First-principles data

Formula  Space group  Functional  In quadrupolar coupling magnitude [MHz]  Highest nuclear quadrupole resonance frequency of indium [MHz]
PdPtIn  P2₁/m  r2SCAN  76.0  12.5